{"formula": "La10Se9S10", "sg": "P-4", "xc": "r2SCAN meta-GGA", "compression modulus [GPa]": 73}
{"formula": "CaAl2SiS6", "sg": "P4/ncc, #130", "xc": "r2SCAN meta-GGA", "magnetic moment per atom [Bohr magnetons per atom]": 0.00}